Simulation summary

TS2 for aqueous F⁻ cleavage of the Si-Si bond of Si(SiH3)(OH)2-SiH3 (silicon cluster model) (6 further explicit waters, etchant at 1 mol/L, associative path; at this point: Si-Si breaks) was studied in B3LYP-D4/C-PCM, where its length of the Si–Si bond to the leaving group equals 3.190 Å and its unsigned wavenumber of the imaginary mode equals 47 1/cm.